Bi2Zr6N5 in #166 | r²SCAN+rVV10 | compression modulus 110 GPa
La3ThW6O24 in #1 | HSE06 | formation energy per atom -2.7 eV per atom
Ba8Hf3Sb4O24(1 0 0) surface in #221 | r2SCAN (remark: may be polar) | surface energy 1.4 J m-2
hafnium carbodiimide in #136 | r2SCAN | total magnetic moment per atom 0.0 μB per atom
Li2Pd2In in #164 | r²SCAN+rVV10 | shear modulus of elasticity 17 GPa | Young's modulus (Y) 45 GPa
Sc2AuAl3 in #166, no spin | r2SCAN | D_calc 5.69 g/cm³ | cohesive energy per atom 4.37 eV per atom | N(EF) 0.781 per eV per atom
Li4Hg2Al2SiS9 in #5 | r2SCAN | D_calc 3.52 g/cm³ | E_hull (compound itself excluded from the hull) 33 meV per atom | cohesive energy per atom 3.63 eV per atom
NbNiSi in #62 | r2SCAN | mean energy for a set of vacant lattice sites 2.11 eV
ScTe2 in #164 | vdW-DF-cx | formation energy per atom -0.9 eV per atom
Cs2Ge2Se5 in #121 | r²SCAN+rVV10 | smallest principal effective mass of holes 0.91 mₑ | maximum eigenvalue of the hole effective-mass tensor 1.31 mₑ | energy separation between the VBM and the opposite-spin valence band edge 0.00 eV | splitting between the top two valence bands at the VBM 0.33 eV
Li11CuZr4Nb4Te8O48 in #1 | r²SCANh | calculated band gap including spin-orbit coupling 1.49 eV | E_hull (compound itself excluded from the hull) 19 meV per atom
NaCl-type stannous selenide | r²SCAN+rVV10 | formation energy per atom -0.4 eV per atom; vs experimental value: SnSe (SOL-B): formation enthalpy -22.6 kcal/mol (298 K)
Sr3Cd3Si4O14 in #1 | r2SCAN | formation energy per atom -2.7 eV per atom
BiAs3O6 in #2 | HSE06 | calculated direct band gap 3.74 eV | calculated band gap including spin-orbit coupling 3.54 eV | D_calc 4.75 g/cm³ | E_hull (compound itself excluded from the hull) 37 meV per atom
ScSi in Pnma | r2SCAN | volume 18 A^3/atom
Na3Sr2TaO6(0 1 0) surface in #70 | r2SCAN | surface energy 0.7 J m-2